First-principles data

crystal & symmetry & system & theory & remark & result \\
\hline
tetragonal Cs$_{2}$MgCl$_{4}$ & I4/mmm, #139 & - & LDA & - & ΔH$_{f}$ -2.2 eV per atom \\
trigonal Y$_{2}$HfP$_{3}$ & P$\bar{3}$m1, #164 & $\mathrm{Sr_{Y}}$, site fraction 1/8 & rev-vdW-DF2 & doubtful: it includes the strain energy of another functional's geometry & energy of substitution 1.5 eV \\
orthorhombic KRbMnF$_{5}$ & Pmmm, #47 & - & HSE06 & doubtful: the cell and its end members may not have kept one structure & excess enthalpy over a mechanical mixture of P4/mmm Rb$_{2}$MnF$_{5}$ and P4/mmm K$_{2}$MnF$_{5}$ -0.196 meV per atom \\
tetragonal Ba$_{4}$Hf$_{3}$O$_{10}$ & I4/mmm, #139 & $\mathrm{Sr_{Ba}}$ (9-fold site), site fraction 1/8 & HSE06 & - & lattice constant a 4.150 Å; lattice parameter c 29.86 Å; average of the 9 shortest interatomic distances from the doping site 2.826 Å; relative change in volume per atom -0.888 % \\
tetragonal LiLa$_{2}$AuO$_{2}$Te$_{2}$ & P$\bar{4}$m2, #115 & $\mathrm{N_{O}}$ (site 2 of 2), site fraction 1/8 & HSE06 & - & energy of substitution 4.8 eV \\
monoclinic Ga$_{4}$TeS$_{3}$ & Cm, #8 & $\mathrm{I_{S}}$ (site 1 of 3), site fraction 1/12 & rVV10 & - & calculated width of the largest electronic gap close to E$_{F}$ 0.526 eV; calculated energy of the lowest unoccupied state relative to the highest occupied state 0.000 eV \\
monoclinic WO$_{3}$ & P2$_{1}$/c, #14 & $\mathrm{Re_{W}}$ (site 1 of 2), site fraction 1/8 & r²SCAN & doubtful: it includes the strain energy of another functional's geometry & energy of substitution 3.0 eV \\
orthorhombic La$_{4}$Te$_{7}$ & Cmm2, #35 & neutral $\mathrm{Vac_{Te}}$ (5-fold site), 33-atom simulation cell & HSE06 & - & N(E) within ~0.4 eV of E$_{F}$ 0.230 states/eV per atom \\
NbRh2Cu & P4/mmm & Pd substituting for Cu, 1 in 8 & PBEsol & - & energy of substitution -0.5 eV \\
monoclinic MgCd$_{2}$S$_{2}$Se & Cm, #8 & - & PBEsol & - & volume 25 Å^3/atom \\
YRhPdIn & F-43m & Au substituting for Rh, 1 in 8 & r²SCAN & - & energy of substitution 0.0 eV \\
trigonal Hf$_{3}$ZrS$_{7}$Te & P3m1, #156 & $\mathrm{Ta_{Zr}}$, site fraction 1/4 & r2SCAN+D3(BJ)-ATM & doubtful: it includes the strain energy of another functional's geometry & energy of substitution 1.9 eV \\